Computed values

WPd4 (space group I4/m) (on the lattice of WNi4) was studied in r2SCAN+SOC, where its average DOS within approximately ±0.2 eV of the Fermi level equals 0.545 states/eV per atom.